{"compound": "ordered Mg0.75Zn0.25O", "space_group": "#65", "method": "DFT (PBEsol)", "G_VRH [GPa]": 107.0, "E_Hill [GPa]": 264.5, "Poisson's ratio (Voigt–Reuss–Hill average)": 0.236, "aggregate compressional wave velocity VP [km/s]": 8.343, "polycrystalline shear wave velocity [km/s]": 4.903, "elastic Debye temperature θD [K]": 765.6}